DFT results

With PBE0@PBE, we obtain for tetragonal CsF2Na (P4/mmm, no. 123) a theoretical bandgap energy of 6.67 eV. Calculations on zinc blende GaSb (F-43m, no. 216) (-3% strain applied along the [001] axis) with DFT-PBEsol yield a theoretical bandgap energy of 0.00 eV. When unstrained GaSb (F-43m) is measured, the band gap is 0.67 eV (direct). Calculations on tiemannite (HgSe) (at 6 GPa) with DFT-r2SCAN yield a theoretical bandgap energy of 0.00 eV. In experiments on HgSe (F-43m) at ambient pressure, the band gap is 0.0 eV (zero-gap material). Calculations on rhombohedral Ba2BrCuO2 (R-3m, no. 166) with DFT-HSE06 yield a theoretical bandgap energy of 3.87 eV. Calculations on cubic CaO4Sr3 (Pm-3m, no. 221) with rSCAN yield a theoretical bandgap energy of 3.76 eV. With DFT-PBE, we obtain for rhombohedral CTiW (R3m, no. 160) a theoretical bandgap energy of 0.00 eV. Calculations on zinc-blende InP (F-43m) (at 3 GPa) with PW91 yield a theoretical bandgap energy of 0.82 eV. Measurements on InP (F-43m) at ambient pressure find a band gap of 1.41 eV (direct). Calculations on tetragonal BGeLiO4 (I-4, no. 82) with HSE06@PBE yield a theoretical bandgap energy of 6.68 eV.